DFT results

Compound; System; Theory; Remark; q_Bader(Zn, reacting atom) at the TS [e]; q_Bader(F, reacting atom) at the TS [e]; q_Bader(H, reacting atom) at the TS [e]
fluorinated wurtzite ZnO(10-10) with 11.9 F/nm²; ligand transfer F* + CH3COOH → CH3COO* + HF, which hands CH3COO to a top Zn atom (originally bonded to 4 F and 1 O), 1.34 nm² supercell; r2SCAN+rVV10; the surface is metastable, as it has a lower form; 1.47; -0.77; 0.67